Computed values

We ran DFT (PBEsol) on CrCeAsS [P4/nmm, No. 129] (remark: doubtful) and found that its electronic DOS in a window of about ±0.2 eV centered on the Fermi energy is 0.686 states/eV per atom.